Simulation summary

| compound | symmetry | case | theory | remark | result |
|---|---|---|---|---|---|
| wolframite-type ScTaO₄ | P2/c | - | GGA-PBEsol | - | static εr 23.7 |
| MgAu₂F₈ | C2/m | -4.5% biaxial strain in the (001) plane | rVV10 | - | wavenumber of the lowest-lying optical phonon at the Brillouin zone centre (negative if imaginary) -52.83 cm⁻¹ |
| SrCaTe₂ | P4/mmm | - | HSE | - | calculated energy gap 2.42 eV |
| GeSSe | I2₁2₁2₁ | - | r²SCAN | - | calculated energy gap 2.25 eV |
| TaNbCo₆ | Fm3̄m | +3% biaxial strain in the (110) plane | HSE | - | calculated energy gap 0.00 eV |
| Pd₂CuIn | P4/mmm | - | DFT-LDA | - | density of electronic states g(E) within roughly 0.2 eV on either side of the Fermi level 0.218 states/eV per atom; ⟨vF⟩ 6.648 10⁵ m/s |
| RbAu₃Si | R3m | - | optB88-vdW | without LO-TO splitting | highest optical phonon frequency at Γ 315 cm⁻¹ |
| MoCu₃ | Pm3̄m | - | HSE | not the ground state; doubtful | ΔHf 0.55 eV per atom |